{"formula": "the second intermediate in the aqueous cleavage of the In-As bond of In(OH)2(H2O)-AsH2 (a cluster model of InAs) by acetic acid", "case": "3 further explicit waters, etchant at 1 mol/L, a path on which the metal first binds the new group; at this point: with the bond whole and a new group other than water on the metal", "xc": "B3LYP-D4/C-PCM", "In–As distance to the leaving group [Å]": 2.760}
{"formula": "initially bare amorphous InGaZnO4, after replacing 1.7 O per nm² by 2 Br each", "case": "1.16 nm² cell", "xc": "r2SCAN+rVV10", "remark": "one patch of a glass that a learned potential made", "⟨q_Bader⟩, added Br, CN_Ga = 1 [e]": -0.51, "mean Br-Ga bond length for added Br bonded to 1 Ga [Å]": 2.269}
{"formula": "bare monoclinic HfO2(-111)", "case": "W atom (bonded to 6 F, and to O of the surface) of intact adsorbed WF6, coverage 0.76 per nm²", "xc": "r2SCAN on r2SCAN+rVV10 geometries", "remark": "at best metastable, as a reacted form is lower; less sure, as electrons probably drifted into a level that the hole pulls down", "W Bader charge (core-hole state, incl. hole charge) [e]": 3.16, "increase in the adsorbate's Bader electron population with the core hole (an overestimate of the charge transfer)": 0.51}
{"formula": "gas-phase dissociation SiHEt → SiH + C2H5", "xc": "CCSD(T)//ωB97X-D3(BJ)", "remark": "not checked against measurements", "bond dissociation energy at 0 K [eV]": 2.91}
{"formula": "zinc-blende InP", "sg": "F-43m", "case": "Sb on In's site, charge +2, atom: P with 1 Sb at 2.52 Å and 3 In at 2.63 Å, 2.5 Å from the defect", "xc": "HSE06 ΔSCF on r2SCAN geometries", "remark": "such values missed their lab check, which had only other elements; one k-point can split like atoms by about 0.3 eV", "P 2p core-level shift (CLS) referenced to the ideal bulk crystal [eV]": 1.20}
{"formula": "reaction AlH(N(CH3)3)* → Al(N(CH3)3)* + H* on Al-terminated γ-TiAl(110)", "xc": "rev-vdW-DF2", "remark": "this method puts whole depositions too far uphill", "reaction energy relative to isolated adsorbed species, without coadsorbate interactions [eV]": -0.35}
{"formula": "dissociation of adsorbed N2 into 2 N adatoms on Ir(111) with NH preadsorbed at 3.9 nm⁻²", "case": "supercell area of 1.03 nm²", "xc": "RPBE//rev-vdW-DF2", "remark": "the layer rearranges into a lower form than its reference; the barrier may be far too high, as the path may not begin at the reactant's lowest pose; counts from the reactant's rearranged layer; the top may be too high, as its layer is in a higher form than the reactant's; the search may have missed a lower arrangement of the layer", "activation barrier relative to the adsorbed reactant [eV]": 3.22, "reverse Ea relative to isolated adsorbed products [eV]": 2.41}
{"formula": "gaseous SiMe(OMe)", "case": "name: methoxo(methyl)silicon", "xc": "ωB97M-V//ωB97X-D3(BJ)", "remark": "not checked against measurements", "vertical IP [eV]": 8.37, "AIE [eV]": 7.93}
{"formula": "rutile titanium dioxide", "case": "substitutional W impurity at the Ti site, charge +1, spin 1/2, about D2h symmetry, nucleus: O with 2 Ti at 1.96 to 2.00 Å and 1 W at 1.98 Å, 1.98 Å from the atom with the most spin, mean of 4 alike", "xc": "PBEsol on HSE06 geometries", "remark": "the sign means little, as η is near 1", "¹⁷O quadrupole coupling constant [MHz]": -1.33}
{"formula": "gas-phase ion-pair formation e⁻ + Ta(OMe) → Ta⁺ + OCH3⁻ + e⁻", "xc": "B2GP-PLYP-D3(BJ)//ωB97X-D3(BJ)", "remark": "not checked against measurements; spin-contaminated; an atom's spin-orbit lowering may be too small", "thermochemical threshold at 0 K [eV]": 10.48}
{"formula": "antipolar orthorhombic (Pbca) HfO2 with Al on 6.25% of the cation sites, Ce on 3.12% of the cation sites and compensating vacancies on 1.56% of the O sites", "case": "stress-free, one quasi-random Hf29Al2CeO63 cell", "xc": "DFT-LDA", "remark": "not checked against measurements", "energy referenced to the polar Pca21 structure [meV per formula unit]": -11.7}
{"formula": "Si0.5Ge0.5(100), with OH on each dimer's Si and H on its Ge, on alternate sides of the row", "case": "reaction aniline → NHPh* + H* (by N-H scission, opening one of the surface's Si-Ge bonds), 1.22 nm² cell, gas at 10 Pa", "xc": "transition-state theory on HSE06-D3(BJ)//r2SCAN+rVV10", "remark": "r2SCAN+rVV10 missed its lab check on sticking probabilities; a higher saddle may lie on the way; one random arrangement of the alloy; the product can fall back, so it assumes a further step that takes 1 s", "log10 of the site-normalized net reaction rate in s⁻¹ at 150 °C, with competing channels neglected": -3.9, "log10 of the site-normalized net reaction rate in s⁻¹ at 250 °C, with competing channels neglected": -5.2, "log10 of the site-normalized net reaction rate in s⁻¹ at 350 °C, with competing channels neglected": -6.6, "log10 of the site-normalized net reaction rate in s⁻¹ at 450 °C, with competing channels neglected": -7.5}
{"formula": "reaction MoO(acac)2(OH)* → MoO2(acac)2* + H* on Mo(110)", "case": "acac: acetylacetonate", "xc": "optB88-vdW//rev-vdW-DF2", "remark": "the same calculation in rev-vdW-DF2 missed its lab check; the program warned about an electronic state", "activation barrier relative to the adsorbed reactant [eV]": 1.16}
{"formula": "SiO2(101) surface (α-cristobalite) bearing 4.9 OH/nm² as single silanols", "case": "reaction O-SiMe3* + MgCp2 → O-Mg(C5H5)* + Si(C5H5)Me3 (inhibitor's displacement; following O-H* + SiMe3(NMe2) → O-SiMe3* + HNMe2; the grafted Si is bonded to one O of the surface), 1.63 nm² supercell", "xc": "ωB97M-V//r2SCAN+rVV10", "remark": "not checked against measurements", "surface reaction barrier from the adsorbed reactant, E_act [eV]": 2.47, "relative energy of the transition state (zero = separated reactants) [eV]": 1.52, "Ea,rev (from adsorbed products) [eV]": 1.79, "overall energy barrier including desorption (largest rise from any state to a later one) [eV]": 2.47}
{"formula": "SiH2(NMe2)2 adsorbed on Ru(0001), with a quarter layer of O in hcp hollows (2×2)", "case": "molecularly adsorbed at 0.99 per nm²", "xc": "rev-vdW-DF2", "remark": "at best metastable, as a reacted form is lower in r2SCAN+rVV10; a bond of the surface opens", "minimum Si-O distance between adsorbate Si and surface O [Å]": 1.66}
{"formula": "Ru/Co(10-10) (single adatom)", "xc": "transition-state theory on RPBE", "remark": "the same calculation in r2SCAN+rVV10 missed its lab check on barriers; only a scale, as the barrier is under 3 kT", "per-path rate constant for hopping in the lowest-barrier direction at 100 °C [s⁻¹]": 2.1e+11, "per-path rate constant for hopping in the lowest-barrier direction at 250 °C [s⁻¹]": 4.3e+11, "per-path rate constant for hopping in the lowest-barrier direction at 400 °C [s⁻¹]": 6.5e+11}